First-principles data

Crystal & Space group & System & Theory & Remark & Result & experimental value \\
\hline
BaCo$_3$O$_6$ & C2/m & (010) facet, top layer CoO$_2$, then BaCoO$_2$ & r²SCAN+U & - & shift of the outer O atoms toward the vacuum, relative to the slab midplane -0.09 angstrom; shift of the outer Co atoms toward the vacuum, relative to the slab midplane -0.15 angstrom & - \\
hcp Tc & P6$_3$/mmc & (10$\bar{1}$0) facet, top layer Tc, then Tc & r2SCAN & - & vacuum work function 4.5 eV & Tc (P63/mmc): work function = 4.88 eV (polycrystal) \\
Na3As-type Li$_3$P & - & (10$\bar{1}$1) facet, top layer Li, then 2 Li & r2SCAN & - & isotropic part of the surface stress tensor (positive for tension) 0.3 N/m & - \\
NaW$_2$O$_5$(AsO$_4$) & P2$_1$2$_1$2$_1$ & substitutional Nb impurity at the W site, 4a (0.11, 0.11, 0.65) & r²SCAN with HSE06 band edges & - & no. of unpaired electrons for defect charge +2 1; no. of unpaired electrons for defect charge +1 0.00; no. of unpaired electrons for defect charge -1 0.00 & - \\
AgMg$_2$InS$_4$ & I$\bar{4}$2m & (001) facet, top layer half a layer of Mg, then 2 S, from the bulk band edges & r2SCAN & - & conduction band minimum below the vacuum level 3.5 eV & - \\
SrSn$_2$Se$_3$ & Immm & (101) facet, top layer SnSe, then SrSe, from the bulk band edges & HSE06 & - & E$_{vac}$ − E$_{VBM}$ 4.2 eV & - \\
Mg2CdSe3 & Cc & Li on Mg's site, site 4a at 0 0.08 0, in the growth that favours it most & r²SCAN+rVV10 with HSE06 band edges & - & E$_f$(q = +1, E$_F$ = E$_{VBM}$) 0.91 eV; E$_f$(q = 0, E$_F$ = E$_{VBM}$) 1.06 eV; E$_f$(q = -1, E$_F$ = E$_{VBM}$) 1.81 eV & - \\
ordered Cd$_{0.5}$Zn$_{0.5}$Te & Cm & Cd self-interstitial, growth conditions giving the lowest defect formation energy & r²SCAN+rVV10 with HSE06 band edges & - & formation energy for E$_F$ in the middle of the band gap 1.64 eV & - \\
PtTe & R$\bar{3}$m & dilute-limit In incorporation & r²SCAN+rVV10 & it replaces Te; with a chemical potential of -0.73 eV for the replaced atom & solution energy relative to the elemental solute -0.40 eV & - \\
4H-SiC & P6$_3$mc & substitutional Mg impurity at the Si site complexed with a substitutional Be impurity at the Si site & HSE06 & at or just beyond a band edge in HSE06 & ε(0/+1) − E$_v$ -0.04 eV; donor ionization energy (0/+1) 3.18 eV & - \\
Ca$_4$Ru$_2$O$_9$ & P2$_1$/c & neutral Ca vacancy defect, Wyckoff position 2a at (0, 0, 0), Ca-rich limit & r2SCAN & - & formation enthalpy 7.8 eV & - \\
GdCuAs$_2$ & P4/nmm & (102) facet, top layer CuAs, then Gd & r2SCAN & - & site-projected magnetic moment of the outermost Gd atoms 7.03 μ_B & - \\
BaLa$_2$Te$_4$ & Pnma & - & r²SCAN+rVV10 & - & cell volume per atom 38 Å³ per atom & - \\
Zr$_2$Cr$_4$Si$_5$ & Ibam & (101) facet, top layer Si, then Zr and Si & r2SCAN & - & isotropic part of the surface stress tensor (positive for tension) 0.8 N/m & - \\
Ca(H$_2$PO$_4$)$_2$·H$_2$O & P$\bar{1}$ & - & r²SCAN+rVV10 & - & E above hull 0.0 meV/atom; cohesive energy 4.66 eV atom⁻¹; density 2.29 g/cc & density = 2.22 g/cm³ (triclinic, 291 K, relative density) \\
LaFe$_2$Ge$_2$ & I4/mmm & (103) facet, top layer Fe, then Ge & r2SCAN & - & site-projected magnetic moment of the outermost Fe atoms 2.78 μ_B & - \\